Computed values

Compound, Case, Method, Remark, Result
"monoclinic HfO₂(001) after amination, with bridge-bonded NH₂ at 3.8 nm⁻² and bridge-bonded OH at 3.8 nm⁻²", "surface N atom (bonded to 2 H and 2 Hf, and to Hf of the adsorbate; level with the adsorbate-free surface's top heavy atom) beside intact adsorbed Hf(NMe2)4, coverage = 0.95/nm2", HSE06 ΔSCF on r2SCAN+rVV10 geometries, "its lab check passed, but had no case like this; the surface is metastable, as it has a lower form; at best metastable, as a reacted form is lower", "N 1s binding energy (referenced to the vacuum level of the adsorbate-free surface, calibrated to one measured line) 402.38 eV"
a-Al₂O₃ on a-InGaZnO₄, "added N atom (bonded to 1 N at 1.35 Å, 1 Al at 2.01 Å, 1 Zn at 2.03 Å and 1 In at 2.18 Å; 0.1 Å into the amorphous InGaZnO4 from the interface) at an O vacancy with 2 N in place of 2 O beside it (charge +3; spin moment 1 μB; 0.5 Å into the amorphous Al2O3 from the interface) in a stack", r2SCAN ΔSCF on HSE06 geometries, atoms' shifts narrowly missed their lab check; one small model of the interface; the mean of any spin-split line; includes a wider rearrangement of the stack; an unsure alignment; atoms move off their sites, "N 1s core-electron binding energy (CEBE) relative to Ev of amorphous InGaZnO₄, after one-point calibration to experiment 396.97 eV"
SiO₂/Si₀.₇₅Ge₀.₂₅(110) strained to Si, "added N atom (bonded to 3 Si at 1.81 to 1.82 Å; 1.2 Å into the Si0.75Ge0.25 from the interface) at a Si dangling bond (backed by three Si, a centre of the Pb family) with N in place of the Si (charge 0; 1.2 Å into the Si0.75Ge0.25 from the interface) in a stack", PBEsol ΔSCF on HSE06 geometries, atoms' shifts narrowly missed their lab check; one small model of the interface, "N 1s core-level energy below the Si₀.₇₅Ge₀.₂₅ valence band maximum, with one-point calibration to experiment 397.84 eV"
bare (111)-oriented platinum surface, "N atom (in C6H18N3Ti; bonded to 2 C and Ti) of the adsorbed product of the step Ti(NMe2)4 → Ti(NMe2)3* + NMe2*, coverage = 0.94/nm2", r2SCAN ΔSCF on r2SCAN+rVV10 geometries, "its lab check passed, but had no case like this; the program warned about the relaxation's electronic state; the product may have lower forms", "N 1s BE (vs. EF, one-point calibration to experiment) 397.77 eV"
clean β-Si₃N₄(101̄0) surface, "surface N atom (bonded to 3 Si; 2.0 Å below the adsorbate-free surface's top heavy atom; N-Si 1.74 to 1.76 Å) beside intact adsorbed Hf(NMe2)4, coverage = 0.76/nm2", r2SCAN ΔSCF on r2SCAN+rVV10 geometries, "its lab check passed, but had no case like this; at best metastable, as a reacted form is lower; a bond of the surface opens", "N 1s binding energy (referenced to the vacuum level of the adsorbate-free surface, calibrated to one measured line) 403.00 eV; N 1s CLS relative to the substrate component -0.51 eV; N 1s CLS in the initial-state approximation, relative to the substrate peak -0.36 eV; final-state term of ΔEB(N 1s) relative to the substrate peak -0.15 eV"
bare Mo(110), "N atom (in C8H21N2Si; bonded to H, C and Si, and to Mo of the surface; one of 2 alike) of reacted SiH2(NHtBu)2 (split into C8H21N2Si (on Mo) and H (on Mo)), coverage 0.65 per nm²", RPBE ΔSCF on r2SCAN+rVV10 geometries, "its lab check passed, but had no case like this; other products may be lower", "N 1s BE (vs. EF, one-point calibration to experiment) 398.61 eV"
a-HfO₂ on a-InGa₃Zn₂O₈, added N atom (bonded to 1 N at 1.25 Å and 2 Ga at 1.88 to 1.92 Å; 1.1 Å into the amorphous InGa3Zn2O8 from the interface) at an O vacancy with 2 N in place of 2 O beside it (charge +6; 0.5 Å into the amorphous InGa3Zn2O8 from the interface) in a stack, r2SCAN ΔSCF on HSE06 geometries, atoms' shifts narrowly missed their lab check; one small model of the interface; includes a wider rearrangement of the stack; an unsure alignment; atoms move off their sites; the defect has rebonded away from its first site; a final state kept from drawing electrons into an empty level, "N 1s core-electron binding energy (CEBE) relative to Ev of amorphous InGa₃Zn₂O₈, after one-point calibration to experiment 398.07 eV"
a-HfO₂ on a-In₂O₃, added N atom (bonded to 2 In at 2.08 to 2.11 Å and 2 Hf at 2.12 to 2.20 Å; 0.3 Å into the amorphous In2O3 from the interface) at an O vacancy with 2 N in place of 2 O beside it (charge +2; 0.6 Å into the amorphous In2O3 from the interface) in a stack, r2SCAN ΔSCF on HSE06 geometries, atoms' shifts narrowly missed their lab check; one small model of the interface; includes a wider rearrangement of the stack, "N 1s core-electron binding energy (CEBE) relative to Ev of amorphous In₂O₃, after one-point calibration to experiment 394.22 eV"
"Si0.5Ge0.5(100)-(2×1), with one Cl on each dimer atom", "N atom (in C8H24HfN4; bonded to 2 C and Hf, and to Si of the surface) of reacted Hf(NMe2)4 (turned into C8H24ClHfN4 (with Cl from the slab, on Si)), coverage 0.82 per nm²", HSE06 ΔSCF on r2SCAN+rVV10 geometries, "its lab check passed, but had no case like this; one random arrangement of the alloy; other products may be lower", "N 1s binding energy (referenced to the vacuum level of the adsorbate-free surface, calibrated to one measured line) 404.54 eV"
"bare, unpassivated (111) Cu₂O", "N atom (in C8H21N2Si; bonded to H, C and Si; donating an H bond to O) of reacted SiH2(NHtBu)2 (split into C8H21N2Si (on Cu and O) and OH (with O from the slab, with no bond to the surface)), coverage = 0.81/nm2", PBEsol ΔSCF on r2SCAN+rVV10 geometries, "its lab check passed, but had no case like this; another termination may be more stable; the surface is metastable, as it has a lower form; includes a rearrangement of the slab; other products may be lower", "N 1s binding energy (referenced to the vacuum level of the adsorbate-free surface, calibrated to one measured line) 403.57 eV"
(101) surface of α-cristobalite SiO₂ with a single-silanol density of 4.9 nm⁻², "N atom (in C8H21HfN2S; bonded to 2 C and Hf; one of 2 alike) of the adsorbed product of the step O-Hf(NEt2)3* + H2S → O-Hf(NEt2)2(SH)* + HNEt2 (earlier: Hf(NEt2)4 binds at O-H and loses NEt2 as HNEt2), coverage = 0.61/nm2", r2SCAN ΔSCF on r2SCAN+rVV10 geometries, "its lab check passed, but had no case like this; the product may have lower forms", "N 1s binding energy (referenced to the vacuum level of the adsorbate-free surface, calibrated to one measured line) 402.59 eV"
TiN(111) with a full NH adlayer extending the nitrogen sublattice, "N atom (in C6H18N3Ti; bonded to 2 C and Ti; accepting an H bond from N; one of 2 alike) of the adsorbed product of the step N-Ti(NEtMe)3* + NH3 → N-Ti(NH2)(NEtMe)2* + HNEtMe (earlier: Ti(NEtMe)4 binds at N-H and loses NEtMe as HNEtMe), coverage = 1.08/nm2", r2SCAN ΔSCF on r2SCAN+rVV10 geometries, "its lab check passed, but had no case like this; an idealized termination; the product may have lower forms; the hole is probably overscreened in this small cell", "N 1s BE (vs. EF, one-point calibration to experiment) 397.91 eV; N 1s CLS relative to the substrate component 0.70 eV; final-state term of ΔEB(N 1s) relative to the substrate peak 1.26 eV"
"TiO₂(001) (anatase, hydroxylated, terminal OH at 4.7 nm⁻²)", "N atom (in C11H24N3Zr; bonded to 2 C and Zr; N-C 1.44 to 1.45 Å, N-Zr 2.02 Å) of reacted ZrCp(NMe2)3 (turned into C11H24N3Zr (with H from the slab, on O)), coverage = 0.78/nm2", r2SCAN ΔSCF on r2SCAN+rVV10 geometries, "its lab check passed, but had no case like this; the real surface's full reconstruction is left out; other products may be lower", "N 1s binding energy (referenced to the vacuum level of the adsorbate-free surface, calibrated to one measured line) 402.85 eV"
clean Ge(100)-p(2×2) surface with asymmetric dimers, "N atom (in C6H18N3Ti; bonded to 2 C and Ti, and to Ge of the surface) of the adsorbed product of the step Ti(NMe2)4 → Ti(NMe2)3* + NMe2*, coverage = 0.78/nm2", HSE06 ΔSCF on r2SCAN+rVV10 geometries, "its lab check passed, but had no case like this; the product may have lower forms", "N 1s binding energy (referenced to the vacuum level of the adsorbate-free surface, calibrated to one measured line) 403.91 eV"
bare (100)-oriented copper surface, "N atom (bonded to N, and to 2 Cu of the surface) of intact adsorbed N2O, coverage = 0.99/nm2", PBEsol ΔSCF on r2SCAN+rVV10 geometries, "at best metastable, as a reacted form is lower", "N 1s BE (vs. EF, one-point calibration to experiment) 397.53 eV"
pristine (1̄11) facet of m-ZrO₂, "N atom (bonded to 2 C and Ta, and to Zr of the surface; one of 2 alike) of intact adsorbed Ta(NMe2)5, coverage = 0.75/nm2", HSE06 ΔSCF on r2SCAN+rVV10 geometries, "its lab check passed, but had no case like this; partly dissociated, with a bond stretched by over 18%", "N 1s binding energy (referenced to the vacuum level of the adsorbate-free surface, calibrated to one measured line) 402.73 eV"
"bare NiSi (010) substrate (Pnma axes, b < a, c)", "N atom (bonded to 2 C and Zr, and to Si of the surface; one of 2 alike) of intact adsorbed Zr(NMe2)4, coverage = 0.44/nm2", RPBE ΔSCF on r2SCAN+rVV10 geometries, "its lab check passed, but had no case like this; the thin slab distorts; the surface is metastable, as it has a lower form; partly dissociated, with a bond stretched by over 18%", "N 1s BE (vs. EF, one-point calibration to experiment) 399.01 eV"
amorphous Al2O3 on amorphous In3GaZn2O8, added N atom (bonded to 4 In at 2.09 to 2.17 Å; 6.8 Å into the amorphous In3GaZn2O8 from the interface) at an O vacancy with added N (charge -1; 6.8 Å into the amorphous In3GaZn2O8 from the interface) in a stack, PBEsol ΔSCF on HSE06 geometries, atoms' shifts narrowly missed their lab check; one small model of the interface; includes a wider rearrangement of the stack, "N 1s core-electron binding energy (CEBE) relative to Ev of amorphous In₃GaZn₂O₈, after one-point calibration to experiment 394.92 eV"
clean diamond(100) in the symmetric-dimer (2×1) structure, "N atom (in C8H23HfN4; bonded to 2 C and Hf, and to C of the surface) of reacted Hf(NMe2)4 (split into C8H23HfN4 (on C) and H (on C)), coverage = 0.99/nm2", PBEsol ΔSCF on r2SCAN+rVV10 geometries, "its lab check passed, but had no case like this; other products may be lower", "N 1s binding energy (referenced to the vacuum level of the adsorbate-free surface, calibrated to one measured line) 404.95 eV"
clean (0001)-oriented α-Al₂O₃ surface, "N atom (bonded to 2 C and Ta, and to Al of the surface; N-C 1.49 Å, N-Ta 2.22 Å, N-surface Al 1.99 Å) of intact adsorbed Ta(NMe2)5, coverage = 0.73/nm2", HSE06 ΔSCF on r2SCAN+rVV10 geometries, "its lab check passed, but had no case like this; partly dissociated, with a bond stretched by over 18%; at best metastable, as a reacted form is lower", "N 1s binding energy (referenced to the vacuum level of the adsorbate-free surface, calibrated to one measured line) 404.38 eV"
a-InGaZnO₄ functionalized with OH at 6.9 groups/nm², "N atom (in C8H20N2OTa; bonded to 2 C and Ta) of the adsorbed product of the step O-Ta(NtBu)(NEt2)2* + H2O → O-Ta(NtBu)(NEt2)(OH)* + HNEt2 (earlier: Ta(NtBu)(NEt2)3 binds at O-H and loses NEt2 as HNEt2), coverage = 0.86/nm2", r2SCAN ΔSCF on r2SCAN+rVV10 geometries, "its lab check passed, but had no case like this; one small patch, and a learned potential made the glass; the surface is metastable, as it has a lower form; the product may have lower forms", "N 1s binding energy (referenced to the vacuum level of the adsorbate-free surface, calibrated to one measured line) 402.00 eV"
clean β-Ga₂O₃(010) surface, "N atom (bonded to 2 C and Hf) of intact adsorbed Hf(NMe2)4, coverage = 0.73/nm2", HSE06 ΔSCF on r2SCAN+rVV10 geometries, "its lab check passed, but had no case like this; the surface is metastable, as it has a lower form; partly dissociated, with a bond stretched by over 18%; a bond of the surface opens", "N 1s binding energy (referenced to the vacuum level of the adsorbate-free surface, calibrated to one measured line) 403.65 eV"
bare (0001)-oriented cobalt surface, "N atom (in C6H18N3Ti; bonded to 2 C and Ti, and to Co of the surface) of the adsorbed product of the step Ti(NMe2)4 → Ti(NMe2)3* + NMe2*, coverage = 1.19/nm2", RPBE ΔSCF on r2SCAN+rVV10 geometries, "its lab check passed, but had no case like this; the product may have lower forms", "N 1s BE (vs. EF, one-point calibration to experiment) 398.32 eV"
"bare, unpassivated (110) InP", "N atom (bonded to 3 H, and to In of the surface) of intact adsorbed NH3, coverage = 0.68/nm2", PBEsol ΔSCF on r2SCAN+rVV10 geometries, "its lab check passed, but had no case like this", "N 1s binding energy (referenced to the vacuum level of the adsorbate-free surface, calibrated to one measured line) 405.03 eV"
"bare, unpassivated (101̄0) GaN", "surface N atom (bonded to H and 3 Ga; level with the adsorbate-free surface's top heavy atom) beside reacted H2O2 (split into HO2 (on Ga) and H (on N)), coverage = 1.01/nm2", PBEsol ΔSCF on r2SCAN+rVV10 geometries, "its lab check passed, but had no case like this; other products may be lower", "N 1s binding energy (referenced to the vacuum level of the adsorbate-free surface, calibrated to one measured line) 402.91 eV; N 1s CLS relative to the substrate component 0.83 eV"